Q: What does PET-OMAD-S (machine-learned potential) give for BaSn<sub>6</sub> (space group Cmcm)?
A: The lowest ω<sub>opt</sub>(Γ) (< 0 if imaginary) is 15.43 cm^-1.

Q: What does SevenNet-l3i5 (machine-learned potential) give for Sr<sub>3</sub>ZrTi<sub>2</sub>O<sub>9</sub> (space group P-3m1)?
A: The lowest ω<sub>opt</sub>(Γ) (< 0 if imaginary) is -70.27 cm^-1.

Q: What does HISS give for HfPo (space group P6<sub>3</sub>/mmc)?
A: The lowest ω<sub>opt</sub>(Γ) (< 0 if imaginary) is 75.05 cm^-1.

Q: What does r²SCAN give for AlIrNiGa (space group F-43m)?
A: The lowest ω<sub>opt</sub>(Γ) (< 0 if imaginary) is 139.2 cm^-1.

Q: What does r²SCAN give for Cd3Mg3S2Te4 (space group P3m1)?
A: The lowest ω<sub>opt</sub>(Γ) (< 0 if imaginary) is 21.52 cm^-1.

Task: estimate the GGA-PBEsol result for Ir<sub>2</sub>Pt<sub>2</sub>Cu<sub>3</sub> (space group C2/m).
Answer: lowest ω<sub>opt</sub>(Γ) (< 0 if imaginary) 100.4 cm^-1

Q: What does PET-MAD-S 1.6 (machine-learned potential) give for Au2AsSe (space group R-3m)?
A: The lowest ω<sub>opt</sub>(Γ) (< 0 if imaginary) is -78.74 cm^-1.

Q: What does PET-OMat-S+D3(BJ) (machine-learned potential) give for C<sub>16</sub>H<sub>12</sub>N<sub>8</sub>O<sub>2</sub> (space group P-1)?
A: The lowest ω<sub>opt</sub>(Γ) (< 0 if imaginary) is 53.05 cm^-1.

Task: estimate the MACE-MPA-0 (machine-learned potential) result for CuAg<sub>2</sub>In<sub>2</sub> (space group P-3m1).
Answer: lowest ω<sub>opt</sub>(Γ) (< 0 if imaginary) 51.79 cm^-1

Task: estimate the PET-MAD-S 1.6 (machine-learned potential) result for BaScSiF (space group P4/nmm).
Answer: lowest ω<sub>opt</sub>(Γ) (< 0 if imaginary) 63.96 cm^-1

Task: estimate the GGA-PBEsol result for Zr<sub>2</sub>CrMnFe<sub>2</sub> (space group Cmcm).
Answer: lowest ω<sub>opt</sub>(Γ) (< 0 if imaginary) 88.98 cm^-1

Q: What does r²SCAN give for Cs<sub>5</sub>AgAs<sub>2</sub> (space group R-3m)?
A: The lowest ω<sub>opt</sub>(Γ) (< 0 if imaginary) is 28.37 cm^-1.